At the r²SCAN level, monoclinic RuPt5Ge2Si [Pm] shows a density of states within about 0.2 eV of the Fermi level of 0.503 states/eV per atom. At the r²SCAN level, cubic SnS2 [Fd-3m] (remark: doubtful: it includes the strain energy of another functional's geometry) shows an energy relative to the P63mc structure of -2.89 meV/atom. At the PBEsol level, an isolated sheet of Bi3SbTe6 (+3% equibiaxial in-plane strain) shows an electron affinity of 4.85 eV. At the PBE level, monoclinic NbTaO5 [P2_1/m] ((001) biaxial strain, ε∥ = +1.6%, ε⊥ = 0) shows an electron effective mass of 0.71 m_e. According to PBEsol, beta-Ge3N4 [P63/m] has a calculated smallest direct gap of 2.132 eV. According to PBEsol, K2SbNbO6 [P4/mmm] has a volume of 12.6 Å³/atom. According to PBEsol, monoclinic Pb4MgS3Se2 [Cm] has a hole mass (harmonic mean over directions) of 0.211 m_e. According to PBE, rock-salt CdTe ((001) plane strained biaxially by +0.5%) (remark: doubtful) has a density of states at the Fermi level of 0.525 states/eV per atom.